DFT results

Task: estimate the DFT-r2SCAN result for trigonal K3Ti8O8N4 in P-3m1, no. 164.
Answer: net moment 0.00 μB per atom

Task: estimate the DFT-r2SCAN result for trigonal Ba5Hf12N18 in P-31m, no. 162.
Answer: net moment 0.00 μB per atom

Q: What does r2SCAN+rVV10 give for hexagonal CdTe in P6422, no. 181?
A: The net moment is 0.00 μB per atom.

Task: estimate the DFT-r2SCAN result for orthorhombic LuNi4Si in Cmmm, no. 65.
Answer: net moment 0.00 μB per atom

Q: What does r2SCANh give for Fe2W2MoO12 in Pbcn?
A: The net moment is 0.00 μB per atom.

Task: estimate the DFT-r2SCAN result for trigonal ErCuZn2O4 in P-3m1, no. 164 (remark: 4f moments left out).
Answer: net moment 0.00 μB per atom

Q: What does r2SCAN+U give for monoclinic Ti2O3 in C2/c, no. 15 (remark: the magnetic order is undecided)?
A: The net moment is 0.00 μB per atom.

Task: estimate the DFT-r2SCAN result for tetragonal TiWO4 in I41md, no. 109.
Answer: net moment 0.00 μB per atom

Task: estimate the r2SCAN+rVV10 result for monoclinic BiScO4 in P2/c, no. 13.
Answer: net moment 0.00 μB per atom

Task: estimate the DFT-r2SCAN result for monoclinic NaInGe2N4 in Pc, no. 7.
Answer: net moment 0.00 μB per atom

Q: What does DFT-r2SCAN give for SrY2Ge4O12 in P4/nbm?
A: The net moment is 0.00 μB per atom.

In the lab, Co0.1Ni0.9 (alloy, fcc, Fm-3m) shows a saturation moment per atom of 0.712 μB (298 K).
Task: estimate the DFT-r2SCAN result for orthorhombic CoNi9 in Cmcm, no. 63.
Answer: net moment 0.85 μB per atom

Task: estimate the DFT-r2SCAN result for chalcopyrite BeSnAs2.
Answer: net moment 0.00 μB per atom

Q: What does r2SCAN+rVV10 give for trigonal KHf6N8 in P-3m1, no. 164?
A: The net moment is 0.00 μB per atom.

Q: What does DFT-HSE06 give for monoclinic Tl2Ag5In5(SO4)12 in P2/m, no. 10?
A: The net moment is 0.00 μB per atom.

Task: estimate the DFT-HSE06 result for C40 TaGe2.
Answer: net moment 0.00 μB per atom

Q: What does DFT-r2SCAN give for Ba2SrH4(CN2) in P4/mbm?
A: The net moment is 0.00 μB per atom.

Task: estimate the DFT-r2SCAN result for monoclinic HgBeF4 in P21/c, no. 14.
Answer: net moment 0.00 μB per atom

Q: What does DFT-r2SCAN give for monoclinic Pd5PtSnSi2 in Pm, no. 6?
A: The net moment is 0.00 μB per atom.

Q: What does r2SCAN+D4 give for rhombohedral YbAl2GeTe5 in R3m, no. 160 (remark: the magnetic order is undecided)?
A: The net moment is 0.01 μB per atom.

Q: What does DFT-r2SCAN give for In2Cr3O12 in Pbcn?
A: The net moment is 0.00 μB per atom.

Q: What does DFT-r2SCAN give for Sr8Hf3Ge5O24 in Pm-3m?
A: The net moment is 0.00 μB per atom.

Task: estimate the DFT-r2SCAN result for tetragonal USiSe in I4/mmm, no. 139 (remark: the magnetic order is undecided).
Answer: net moment 0.72 μB per atom

Q: What does DFT-r2SCAN give for RbHfAsSe in P4/nmm?
A: The net moment is 0.00 μB per atom.